1. W(110) with a terrace Cl coverage of 5.3 nm⁻², etch step *WOCl + *Cl → WOCl2(g) (the W is an adatom, and takes Cl from the terrace), 1.13 nm² cell: r2SCAN+rVV10 (remark: not checked against measurements; the open-shell product is less sure) overall barrier including desorption (largest rise from any state to a later one) 5.55 eV
2. Co at the coincidence interface of Cu(111) with β-Si3N4(0001), one solute atom per 0.50 nm², matched at 9:1 surface cells, rotated by 0°, Si3N4 strained by -0.3% and -0.3%: RPBE (remark: not checked against measurements; an idealized interface, with no sites tried inside the Si3N4) energy change on moving the solute from a substitutional site in bulk Cu to the most stable segregation site -0.36 eV
3. epitaxial Pb film lattice-matched in plane to the bare TaC(100) substrate: rev-vdW-DF2 (remark: the same calculation in r2SCAN+rVV10 missed its lab check on wetting; a layer relaxed to another structure in this method) formation energy per atom of monolayer 2 relative to the unstrained bulk metal 0.16 eV, formation energy per atom of monolayer 3 relative to the unstrained bulk metal 0.11 eV
4. amorphous In-Ga-Zn-O (In:Ga:Zn = 2:2:1), O atom (bonded to 2 Ga and 1 Zn; 2.87 Å from the defect) at interstitial H (charge -1; as H on metal; nearest metals Ga at 1.8 Å, Zn at 1.9 Å, In at 2.0 Å, Ga at 3.3 Å and Zn at 3.7 Å): HSE06 on r2SCAN geometries (remark: such values missed their lab check; a learned potential made the glass; usually not the lowest form at this charge) ¹⁷O QCC (C_Q) 5.21 MHz
5. Hf(NH)F₃ adsorbate on the Hf/N-terminated HfN(100) facet: rev-vdW-DF2 (remark: this method missed its lab check) formation energy (reference phases: Hf(s), HF(g), NH₃(g), H₂(g)) -8.87 eV
6. aqueous [SiH₂(BH₃)(SiH₂OH)]⁻ → [SiH₃(BH₃)]⁻ conversion by H₂O with release of SiH₂(OH)₂, undissociated molecules at 1 mol/L in pure water, no explicit solvent: DLPNO-CCSD(T)/CBS//B3LYP-D4 plus ωB97M-V/SMD solvation (remark: checked against only a few measurements) free-energy change ΔG from reactants to products at 25 °C -109.3 kJ mol⁻¹
7. 4H-carborundum in P6₃mc, nitrogen-hydrogen pair (N_C–Hᵢ), on the quasi-cubic site of C, net spin 0 μB at charge +2 and 1 μB at charge +1: r²SCAN (remark: a lower electronic state was found; it has rearranged away from the named sites; one charge is never the lowest (negative U); the pair isn't bound at some charges; one vibration describes it poorly; the carrier changes its orbital on the way; from an extrapolated curve; such barriers missed their lab check, and real ones can be far lower) electron capture barrier from Marcus theory (initial charge state +2) 0.10 eV, nonradiative hole capture barrier in the Marcus approximation, charge state +1 before capture 0.04 eV
8. the aqueous conversion of [Sc(C2O4)(H2O)5]⁺ (capped trigonal prismatic, singlet, ligand bound by 2 carboxyl O) to [Sc(C2O4)(H2O)4]⁺ (octahedral, singlet, ligand bound by 2 carboxyl O), balanced by liquid water; ligand, in any protonation state: oxalate: r2SCAN-D4/SMD//B3LYP-D4 with no outer waters (remark: not checked against measurements) standard Gibbs energy change (ΔG°, 25 °C) 7.2 kJ mol⁻¹